Computed values

We ran r2SCAN + T-matrix and Boltzmann transport on Ba<sub>Si</sub> in zinc-blende silicon carbide (RTA at 300 K, q = +2, S = 4/2, n<sub>def</sub> = 1×10²⁰ cm⁻³, without phonon–carrier scattering) (remark: this method missed its lab check on dopants that give free carriers; the defect's scattering is probably a little low; leaves out scattering by the defect's spin or reorientation; may not be converged in the phonon mesh) and found that its 50% accumulation frequency of the lattice thermal conductivity is 5.2 THz and its phonon mean free path Λ corresponding to a normalized cumulative thermal conductivity of 50% is 150 nm.